O-site N dopant in amorphous InGaZnO (In/Ga/Zn = 4/2/3), O site with Zn–O = 1.94 Å and In–O = 2.12, 2.24, 2.28 Å before defect formation by r2SCAN (remark: a learned potential made the glass; not checked against measurements, and a related check on crystals missed; one site in one model) → reaction energy of filling the O vacancy (negative if favourable) (from ½N2, charge 0 when empty and -1 when filled, Fermi level at the conduction band minimum) 0.45 eV, reaction energy of filling the O vacancy (negative if favourable) (from ½N2, charge +2 when empty and -1 when filled, Fermi level at the conduction band minimum) 0.90 eV